Computed values

tetragonal NbCo$_{3}$Si$_{2}$ (P4/mmm, No. 123) (using the NbCo$_{3}$Al$_{2}$ cell parameters) was studied in DFT (r2SCAN), where its electronic density of states near the Fermi level (within about 0.2 eV) equals 0.430 states/eV per atom, its spin polarization around the Fermi energy equals 39.34 % and its highest spin magnetic moment among all atomic sites equals 0.684 μB.